{"compound": "free-standing (100) slab of tetragonal (P42/nmc) HfO2 with 8 cation layers", "system": "indexed with a = 3.6 Å, b = 3.6 Å, c = 5.2 Å, 1 × (O → NH) per 37 Å² on each surface", "method": "r2SCAN+rVV10", "remark": "not checked against measurements; the film left that phase as it relaxed, and what it became depends on the search", "cation interlayer distance d_1,2, counted from the surface and averaged over the two sides of the slab [Å]": 1.202, "cation interlayer distance d_2,3, counted from the surface and averaged over the two sides of the slab [Å]": 2.442, "cation interlayer distance d_3,4, counted from the surface and averaged over the two sides of the slab [Å]": 1.319, "cation interlayer distance d_4,5, counted from the surface and averaged over the two sides of the slab [Å]": 2.350}
{"compound": "freestanding (010)-oriented monoclinic Hf0.5Zr0.5O2 (P21/c) thin film with a thickness of 6 cation layers", "system": "1 H2O adsorbed on each side of the slab per 27 Å² cell, alternating Hf and Zr cation planes", "method": "r2SCAN+rVV10", "remark": "not checked against measurements; sensitive to the arrangement of H", "interlayer spacing between cation layers 1 and 2 (numbered from the surface with the higher vacuum level) [Å]": 2.604, "interlayer spacing between cation layers 2 and 3 (numbered from the surface with the higher vacuum level) [Å]": 2.612, "interlayer spacing between cation layers 3 and 4 (numbered from the surface with the higher vacuum level) [Å]": 2.601, "interlayer spacing between cation layers 4 and 5 (numbered from the surface with the higher vacuum level) [Å]": 2.612, "interlayer spacing between cation layers 5 and 6 (numbered from the surface with the higher vacuum level) [Å]": 2.605}
{"compound": "isolated slab with 5 metal-atom layers built from bulk antipolar Pbca ZrO2 in the (211) orientation", "system": "+3% biaxially strained bare slab, indexed to a 10.1 × 5.3 × 5.1 Å cell", "method": "r2SCAN+rVV10", "remark": "not checked against measurements", "cation interlayer distance d_1,2, counted from the surface and averaged over the two sides of the slab [Å]": 2.878, "cation interlayer distance d_2,3, counted from the surface and averaged over the two sides of the slab [Å]": 2.833}